Q: What does r2SCAN on r2SCAN+rVV10 geometries give for one triplet O2 molecule in amorphous HfSiO4 (at one cell's bottleneck, in a ring of 3 Hf, 4 Si and 7 O atoms, centred 1.56 Å from the nearest atom of the undisturbed glass, closest contact O to O 2.44 Å) (remark: not checked against measurements; a learned potential made the glass; the search can miss sites where the gas takes an electron or reacts)?
A: The barrier to permeation (highest point of the easiest path through the glass, relative to the free gas) is 1.71 eV and the barrier to diffusion (highest point of the easiest path through the glass, relative to the lowest site) is 1.80 eV.

Task: estimate the rev-vdW-DF2 on r2SCAN+rVV10 geometries result for one NH3 molecule in hydrogenated amorphous silicon carbide (SiC:H) with 42% H (modelled as Si40C44H60) (at one cell's bottleneck, centred 1.63 Å from the nearest atom of the undisturbed glass, closest contact H to H 1.65 Å) (remark: not checked against measurements; the glass is a bond-switching model; a lower path may be missing).
Answer: barrier to permeation (highest point of the easiest path through the glass, relative to the free gas) 0.96 eV and barrier to diffusion (highest point of the easiest path through the glass, relative to the lowest site) 1.28 eV

Q: What does PBE0-D3(BJ) on r2SCAN+rVV10 geometries give for one H2O molecule in amorphous Al2SiO5 (at one cell's bottleneck, in a ring of 4 Al, 2 Si and 6 O atoms, centred 1.58 Å from the nearest atom of the undisturbed glass, closest contact H to O 1.35 Å) (remark: not checked against measurements; a learned potential made the glass; for the intact gas, which may also react with the glass; a lower path may be missing)?
A: The barrier to permeation (highest point of the easiest path through the glass, relative to the free gas) is 1.56 eV and the barrier to diffusion (highest point of the easiest path through the glass, relative to the lowest site) is 2.66 eV.

Q: What does r2SCAN+rVV10 give for one N2 molecule in compacted SiO2 glass (diffusion bottleneck of a single cell, in an Si7O7 ring, centered 1.85 Å from the closest atom of the guest-free glass, closest contact d(N–O) = 2.38 Å) (remark: not checked against measurements; the glass is a bond-switching model)?
A: The barrier to permeation (highest point of the easiest path through the glass, relative to the free gas) is 2.49 eV, the barrier to diffusion (highest point of the easiest path through the glass, relative to the lowest site) is 2.22 eV and the zero-point correction to the barrier to permeation is 0.07 eV.

Q: What does r2SCAN on r2SCAN+rVV10 geometries give for one H2O molecule in a-SiCN:H with 39 at.% H (modeled as Si36N22C28H54) (remark: not checked against measurements; the glass is a bond-switching model; for the intact gas, which may also react with the glass)?
A: The barrier to permeation (highest point of the easiest path through the glass, relative to the free gas, median over 5 cells) is 0.17 eV and the barrier to diffusion (highest point of the easiest path through the glass, relative to the lowest site, median over 5 cells) is 0.65 eV.

Task: estimate the PBE0-D3(BJ) on r2SCAN+rVV10 geometries result for one CO molecule in a-SiO2 (1 OH per 6 Si, Si36O75H6 supercell) (at the limiting aperture of a single model cell, centered 2.35 Å from the closest atom of the undeformed glass, with a nearest contact of 2.55 Å from diffusant C to network O) (remark: not checked against measurements; the glass is a bond-switching model; one of the path's saddles is unconfirmed, so the barrier may be too low).
Answer: barrier to permeation (highest point of the easiest path through the glass, relative to the free gas) 0.30 eV and barrier to diffusion (highest point of the easiest path through the glass, relative to the lowest site) 0.66 eV

Q: What does r2SCAN+rVV10 give for one N2 molecule in Si27C18O45H54 model of porous organosilicate glass (SiCOH) with two methyls for every three silicon atoms (at the limiting aperture of a single model cell, centered 2.82 Å from the closest atom of the undeformed glass, with a nearest contact of 2.87 Å from diffusant N to network H) (remark: not checked against measurements; the glass is a bond-switching model; a lower path may be missing; the top is approximate, as no saddle converged)?
A: The barrier to permeation (highest point of the easiest path through the glass, relative to the free gas) is -0.12 eV, the barrier to diffusion (highest point of the easiest path through the glass, relative to the lowest site) is 0.08 eV and the zero-point correction to the barrier to permeation is 0.01 eV.

Q: What does rev-vdW-DF2 on r2SCAN+rVV10 geometries give for one Xe atom in a-SiOC (9 at.% C, H-free, Si42C10O64 supercell) (diffusion bottleneck of a single cell, in an Si7O7 ring, centered 2.31 Å from the closest atom of the guest-free glass, closest contact d(Xe–O) = 2.70 Å) (remark: not checked against measurements; the glass is a bond-switching model)?
A: The barrier to permeation (highest point of the easiest path through the glass, relative to the free gas) is 2.64 eV and the barrier to diffusion (highest point of the easiest path through the glass, relative to the lowest site) is 3.06 eV.

Task: estimate the r2SCAN+rVV10 result for one CO molecule in organosilica glass (SiCOH) with equimolar CH3 and Si (model composition Si22C22O33H66) (remark: not checked against measurements; the glass is a bond-switching model; may be too low, as a cell with no path isn't counted; in some cells a lower path may be missing, or the top is approximate, as no saddle converged, or what the saddle joins is unconfirmed).
Answer: barrier to permeation (highest point of the easiest path through the glass, relative to the free gas, median over 4 cells) 0.14 eV, barrier to permeation with zero-point energy (highest point of the easiest path through the glass, relative to the free gas, median over 4 cells) 0.17 eV, barrier to diffusion (highest point of the easiest path through the glass, relative to the lowest site, median over 4 cells) 0.39 eV and barrier to diffusion with zero-point energy (highest point of the easiest path through the glass, relative to the lowest site, median over 4 cells) 0.40 eV

Q: What does r2SCAN on r2SCAN+rVV10 geometries give for one N2 molecule in a-C:H network whose H atomic fraction is 36% (represented by C96H54) (one simulation cell's bottleneck, ring of 25 C atoms, centered 1.52 Å from the closest atom of the pristine glass, closest contact N···H = 2.10 Å) (remark: not checked against measurements; the glass is a bond-switching model; for the intact gas, which may also react with the glass)?
A: The barrier to permeation (highest point of the easiest path through the glass, relative to the free gas) is 2.13 eV and the barrier to diffusion (highest point of the easiest path through the glass, relative to the lowest site) is 1.56 eV.

Q: What does rev-vdW-DF2 on r2SCAN+rVV10 geometries give for one Ar atom in a-SiBCN containing 8 at.% H (Si28B24N54C8H10 cell) (at the limiting constriction of one cell, ringed by 4 Si, 4 B, 2 C and 6 N atoms, centre 1.71 Å from the nearest atom of the unperturbed matrix, nearest contact Ar–H at 2.22 Å) (remark: not checked against measurements; the glass is a bond-switching model)?
A: The barrier to permeation (highest point of the easiest path through the glass, relative to the free gas) is 1.48 eV and the barrier to diffusion (highest point of the easiest path through the glass, relative to the lowest site) is 1.76 eV.

Task: estimate the rev-vdW-DF2 on r2SCAN+rVV10 geometries result for one triplet O2 molecule in organosilicate glass (SiCOH) with 25% of its bridges as Si-CH2-Si (Si32C16O48H32 model) (at the limiting aperture of a single model cell, centered 1.78 Å from the closest atom of the undeformed glass, with a nearest contact of 2.22 Å from diffusant O to network H) (remark: not checked against measurements; the glass is a bond-switching model; the search can miss sites where the gas takes an electron or reacts).
Answer: barrier to permeation (highest point of the easiest path through the glass, relative to the free gas) 0.12 eV and barrier to diffusion (highest point of the easiest path through the glass, relative to the lowest site) 0.34 eV

Task: estimate the PBE0-D3(BJ) on r2SCAN+rVV10 geometries result for one He atom in a-SiOCN containing 11 at.% H (Si40O40N18C10H14 cell) (at the limiting constriction of one cell, ringed by 8 Si, 1 C, 2 N and 5 O atoms, centre 2.13 Å from the nearest atom of the unperturbed matrix, nearest contact He–H at 2.19 Å) (remark: not checked against measurements; the glass is a bond-switching model).
Answer: barrier to permeation (highest point of the easiest path through the glass, relative to the free gas) 0.04 eV and barrier to diffusion (highest point of the easiest path through the glass, relative to the lowest site) 0.09 eV

Task: estimate the r2SCAN on r2SCAN+rVV10 geometries result for one N2 molecule in non-crystalline ZrO2 (diffusion bottleneck of a single cell, in an Zr4O4 ring, centered 1.52 Å from the closest atom of the guest-free glass, closest contact d(N–O) = 2.05 Å) (remark: not checked against measurements; a learned potential made the glass; for the intact gas, which may also react with the glass; a lower path may be missing).
Answer: barrier to permeation (highest point of the easiest path through the glass, relative to the free gas) 5.13 eV and barrier to diffusion (highest point of the easiest path through the glass, relative to the lowest site) 3.57 eV

Q: What does PBE0-D3(BJ) on r2SCAN+rVV10 geometries give for one H2 molecule in amorphous Si4O5N2 (at one cell's bottleneck, in a ring of 6 Si, 1 N and 5 O atoms, centred 2.11 Å from the nearest atom of the undisturbed glass, closest contact H to O 2.17 Å) (remark: not checked against measurements; a learned potential made the glass)?
A: The barrier to permeation (highest point of the easiest path through the glass, relative to the free gas) is 0.55 eV and the barrier to diffusion (highest point of the easiest path through the glass, relative to the lowest site) is 0.71 eV.

Task: estimate the rev-vdW-DF2 on r2SCAN+rVV10 geometries result for one CH4 molecule in hydrogenated amorphous silicon carbonitride (SiCN:H) with 21% H (modelled as Si46N32C26H28) (remark: not checked against measurements; the glass is a bond-switching model; for the intact gas, which may also react with the glass).
Answer: barrier to permeation (highest point of the easiest path through the glass, relative to the free gas, median over 5 cells) 3.05 eV